Calculated properties

[r²SCAN] gallium antimonide (GaSb) [#216], Sb primary knock-on atom (PKA), 4-fold coordinated by Ga, 144 atoms in the cell, 0 K, knock-on direction ≈3° from [111] and 68° from an outward bond vector, Ga atom 4.5 Å ahead and 2.3 Å off that line, one run with recoil energy 11.9 eV (remark: not checked against measurements): stored energy E_stored of the displacement damage after structural relaxation = 3.03 eV
[transition-state theory on RPBE with r²SCAN+rVV10's prefactor] isolated Al adatom at an Ge-alloyed B-type step edge on Al(111) (Ge in alternate edge sites) (remark: the same calculation in r2SCAN+rVV10 missed its lab check on barriers; the adatom is metastable, as it's lower once it enters or rearranges the surface; the added element's arrangement is assumed): hopping rate per path along the step edge, at its foot, at 25 °C = 2.1e+08 s⁻¹, hopping rate per path along the step edge, at its foot, at 100 °C = 1.4e+09 s⁻¹, hopping rate per path along the step edge, at its foot, at 250 °C = 1.3e+10 s⁻¹, hopping rate per path along the step edge, at its foot, at 400 °C = 4.4e+10 s⁻¹
[RPBE on r²SCAN geometries] titanium trialuminide (TiAl3) [#139], scandium diffusion via vacancies, Al-site substitutional–vacancy pair, vacancy also on the Al site (remark: the same calculation in r2SCAN missed its lab check; an upper bound): diffusion activation energy at constant vacancy concentration = 0.96 eV
[r²SCAN] NiSi2 [Fm-3m], Zn migration by the vacancy mechanism, on Si's site, paired with a vacancy of Si (remark: this method missed its lab check; an upper bound): diffusion activation energy at constant vacancy concentration = 1.56 eV
[HSE06 on r²SCAN geometries] amorphous Ga-Zn mixed oxide with a molar Ga-to-Zn ratio of 2:1, O atom (bonded to 1 Ga and 2 Zn at 1.82 to 1.92 Å), melt-quench model no. 4, without defects (remark: such values missed their lab check; a learned potential made the glass; the sign means little, as η is near 1): C_Q(¹⁷O) = 4.24 MHz
[GGA-PBEsol] lone Ti adatom on stepped Ag(111) at the B step (triangular microfacet) (remark: the adatom is metastable, as it's lower once it enters or rearranges the surface): energy at the lower step edge relative to the terrace = -0.858 eV
[r²SCAN] amorphous In-Ga-Zn-O (In:Ga:Zn = 3:2:1), 14 O atoms (those within 4 Å of the defect) at an O vacancy (charge 0; the missing O was bonded to 1 In, 2 Ga and 1 Zn; nearest metals Ga at 1.8 Å, In at 1.8 Å, Zn at 2.5 Å, Ga at 2.5 Å and Ga at 3.5 Å) (remark: not checked against measurements; a learned potential made the glass): average initial-state O 1s core-level binding energy shift relative to the same atoms in the defect-free structure = 0.11 eV
[optB86b-vdW on r²SCAN geometries] Ni2Al3 [#164], nickel-site rhodium (Rh_Ni), chemical potentials bounded by the elemental phases or spontaneous vacancy formation, competing compounds not considered (remark: not checked against measurements): solution energy of Rh under Ni-rich conditions, relative to bulk Rh = -0.43 eV, solution energy of Rh under Al-rich conditions, relative to bulk Rh = -1.97 eV
[ωB97X-D3(BJ)] gaseous V(N(CH3)2)3Cl: μ = 3.87 D
[ωB97M-V//r²SCAN+rVV10] CdF2(111), reaction Cd* + F* + CH3OH(g) → Cd(OCH3)* + HF(g) at a top Cd atom (originally bonded to 7 F), 1.50 nm² supercell (remark: not checked against measurements; a state may be metastable): reaction energy ΔE for taking up the ligand = 0.30 eV
[r²SCAN on HSE06 geometries] w-aluminum nitride, aluminum-site hafnium (Hf_Al), charge 0, spin 1/2, about Cs symmetry, nucleus: Al with 4 N at 1.87 to 1.90 Å, 5.33 Å from the atom with the most spin, mean of 2 alike (remark: the isotropic part lacks core polarization): isotropic hyperfine parameter a for ²⁷Al = 26.7 MHz, ²⁷Al dipolar hyperfine coupling b (A_∥ = a_iso + 2b) = 1.24 MHz
[r²SCAN on HSE06 geometries] hexagonal boron nitride, complex formed by boron-site carbon and boron-site silicon (C_B–Si_B), at the measured lattice, charge +1, spin 1/2, about C1 symmetry, nucleus: Si with 3 N at 1.68 to 1.74 Å, part of the defect and with the most spin (remark: the isotropic part lacks core polarization): ²⁹Si isotropic hyperfine coupling constant = -934 MHz, anisotropic ²⁹Si hyperfine constant b (A∥ = a + 2b) = -61.0 MHz